Simulation summary

h-BN, complex formed by carbon at the boron position and carbon at the boron position (CB–CB), at the measured lattice, charge +1, spin 1/2, about C2v symmetry, nucleus: B with 3 N at 1.43 to 1.46 Å, 2.46 Å from the atom with the most spin
functional: HSE06
remark: in a test radical the isotropic part was over 25% off the all-electron value
smallest-magnitude principal value of the ¹¹B hyperfine tensor: -2.65 MHz
¹¹B principal hyperfine component A<sub>2</sub> (intermediate in magnitude): -2.91 MHz
¹¹B principal hyperfine component A<sub>zz</sub> (largest in magnitude): -4.91 MHz
core spin-polarisation contribution to the ¹¹B Fermi contact term: 0.52 MHz